Calculated properties

formula, symmetry, system, theory, remark, result
PtSi, "Pnma, No. 62", "randomly located platinum vacancy defects (V_Pt), 6.0 per 100 lattice sites, or 12% of the Pt sites, atoms at rest, averaged over directions", r2SCAN + Kubo-Greenwood on PBEsol geometries, not checked against measurements; the perfect host distorts too; part may come from the host's own distortion, electrical resistivity in the T → 0 limit 143 μΩ cm; residual electrical resistivity normalized by defect concentration 24 μΩ cm per % of sites
regular network O atom close to the interface of amorphous HfO2 on amorphous InGa3Zn2O8, -, "2.0 Å into the amorphous HfO2 from interface 2, total charge +1, reaction: O-H → H on another O, sought towards the channel's middle", HISS + transition-state theory with a kT/h prefactor, one path at one site in one model; not checked against measurements, log10 of the forward rate constant (s⁻¹) from the ZPE-corrected barrier at 125 °C 0.5; log10 of the forward rate constant (s⁻¹) from the ZPE-corrected barrier at 400 °C 5.8; zero-point-corrected log10 of the reverse reaction rate in s⁻¹ at 125 °C 7.0; zero-point-corrected log10 of the reverse reaction rate in s⁻¹ at 400 °C 9.7